Computed values

When a Ti atom (bonded to 4 F, and to 2 Si of the surface) of intact adsorbed TiF4 on bare C54-TiSi2(001) (coverage 0.64 per nm²) is calculated with r2SCAN+rVV10 (remark: the thin slab distorts; the surface is metastable, as it has a lower form), the minimum bond distance r<sub>min</sub>(Ti–F) is 1.80 Å, the maximum Ti–F bond length is 2.02 Å, the Ti–Si bond length to the surface is 2.64 Å and the height above the topmost non-hydrogen atom of the adsorbate-free surface is 2.1 Å.